Compound & Symmetry & System & Method & Remark & net magnetization [μB per atom] \\
\hline
Eu2H3Br & P-3m1 & - & PBEsol & - & 2.3 \\
Fe2ZrGe2 & I4/mmm & - & AM05 & - & 0.4 \\
CuCoSb₂O₇ & C2, No. 5 & under an applied pressure of 8 GPa & r2SCAN & - & 0.4 \\
VCu₃ & P6₃/mmc, No. 194 & - & OFR2 & not the ground state & 0.5 \\
LaMoO₄ & I4₁/amd, No. 141 & - & PBEsol & - & 0.2 \\
Fe3PtPd2Ni2 & Amm2 & +1% biaxial strain in the (010) plane & PBEsol & - & 1.4 \\
α-MnSO₄ & - & under biaxial strain of -3.6% in the (001) plane & SCAN & - & 0.8 \\
Mn₃N₂ & I4/mmm, No. 139 & - & r2SCAN & not the ground state & 1.8 \\